First-principles data

Cu4Mg2SiGeSe4S4 (Amm2) / HSE06 hybrid DFT / energy of mixing ΔE_mix (reference states: Cu4Mg2SiGeS8 and Cu4Mg2SiGeSe8, both in space group Amm2) 7.399 meV/atom